DFT results

[PET-OMat-S (machine-learned potential)] PdPtNi2Te8 in C2/m, No. 12 (remark: doubtful: it includes the strain energy of another functional's geometry): ΔE_mix vs. P2/m PtNiTe4 and P2/m PdNiTe4 = 1.402 meV per atom